First-principles data

At the HSE06 on r2SCAN+rVV10 geometries level, an isolated slab with 6 metal-atom layers built from bulk ferroelectric Pca21 ZrO2 in the (001) orientation (polar direction [001], 1×2 periodicity, adsorbed F⁻ (positive face) and F substituting for lattice O (negative face), each at 1 per 53 Å² cell) (remark: not checked against measurements; the k-mesh can miss a band edge) shows an electron affinity from the bulk CBM at the positive polar surface of 3.54 eV and an electron affinity χ of the negatively poled surface, referenced to the bulk conduction band minimum of 3.01 eV. According to one-shot HSE06 on r2SCAN+rVV10 orbitals and geometries, a free-standing (111) film of 5 cation layers cut from polar orthorhombic (Pca21) Hf0.5Zr0.5O2 (polar axis c, Hf and Zr in alternate planes, 1×2 cell, with 1 × (OH⁻ added on the positive face and H⁺ added on the negative face) per 91 Å² cell) (remark: not checked against measurements; sensitive to the arrangement of H; the k-mesh can miss a band edge) has an electron affinity from the bulk CBM at the positive polar surface of 1.60 eV and an electron affinity χ of the negatively poled surface, referenced to the bulk conduction band minimum of 2.31 eV.